DFT results

With SevenNet-0 (machine-learned potential), we obtain for CuMn2Al3 [P4/mmm] a modulus of rigidity (Hill average) of 49.72 GPa, a Young's modulus E in the Hill approximation of 134.1 GPa, a stiffness matrix element C11 of 225.0 GPa, a stiffness matrix element C12 of 98.08 GPa, a stiffness matrix element C13 of 134.7 GPa and a stiffness matrix element C33 of 153.1 GPa.

Calculations on GaAl6P4As3 [R3m] with GW (G0W0 from PBE) yield a computed band gap of 2.0 eV.